D88 Mo5Si3 (uniaxial strain ε = -2% along [0001]) was studied in MACE-MPA-0 (machine-learned potential), where its strain energy E_s equals 6.211 meV/atom and its uniaxial tensile stress (negative in compression) equals -7.127 GPa. Within r²SCAN+D3(BJ), FeOCl-type ZrNBr (+0.8% isotropic strain within the (001) plane) is found to have a strain energy E_s of 1.588 meV/atom and an average in-plane normal stress (+ tensile, − compressive) of 1.603 GPa. Within PET-MAD-S 1.6+D3(BJ) (machine-learned potential), trigonal ordered Sn0.25Si0.25Ge0.5 (P3m1, #156) (under uniaxial strain of +2.4% in the [11-20] direction, other dimensions fixed) is found to have a strain energy E_s of 4.454 meV/atom and a uniaxial tensile stress (negative in compression) of 2.364 GPa. Within PBE, trigonal Cd2HgS2Se (P3m1, #156) (-0.8% isotropic strain within the (0001) plane) is found to have a strain energy E_s of 1.066 meV/atom and an average in-plane normal stress (+ tensile, − compressive) of -0.696 GPa. Within SevenNet-0 (machine-learned potential), orthorhombic ordered Hf0.25Zr0.75O2 (Pmm2, #25) (shear strain of +6.75% between the [100] and [010] directions) is found to have a strain energy E_s of 23.80 meV/atom and a shear stress of 9.725 GPa. Within PBEsol, trigonal CaBe2As2 (P-3m1, #164) (uniaxial strain ε = -2% along [0001]) is found to have a strain energy E_s of 3.054 meV/atom and a uniaxial tensile stress (negative in compression) of -2.734 GPa. tetragonal Ba2TiSnO6 (P4/mmm, #123) (+1% isotropic strain within the (110) plane) was studied in MACE-MPA-0 (machine-learned potential), where its strain energy E_s equals 2.309 meV/atom and its average in-plane normal stress (+ tensile, − compressive) equals 2.623 GPa. Within PET-OMat-S (machine-learned potential), orthorhombic HfWO4 (Pmn21, #31) (+2.4% equibiaxial strain in (001), other strain components zero) (remark: doubtful: it relaxed to a cell whose proportions differ from the given one's by over 8%) is found to have a strain energy E_s of 21.59 meV/atom and an average in-plane normal stress (+ tensile, − compressive) of 10.93 GPa. Within PET-MAD-S 1.6 (machine-learned potential), NbW4MoC6 (P-6m2) (-2% biaxial strain in the (0001) plane) is found to have a strain energy E_s of 17.71 meV/atom and an average in-plane normal stress (+ tensile, − compressive) of -13.45 GPa. trigonal ordered MgS0.5Se0.5 (P3m1, #156) (uniaxial strain ε = +2% along [0001]) was studied in SevenNet-l3i5+D3(BJ) (machine-learned potential), where its strain energy E_s equals 1.709 meV/atom and its uniaxial tensile stress (negative in compression) equals 1.178 GPa. A sheet of BiSbTe3 (ε_biax = +0.8% in plane) was studied in PET-OMAD-S (machine-learned potential), where its strain energy E_s equals 0.707 meV/atom and its mean normal membrane stress (tension positive) equals 0.438 N/m. monoclinic TaNb2CN2 (C2, #5) (+3.6% isotropic strain within the (100) plane) was studied in LDA, where its strain energy E_s equals 51.22 meV/atom and its average in-plane normal stress (+ tensile, − compressive) equals 20.02 GPa.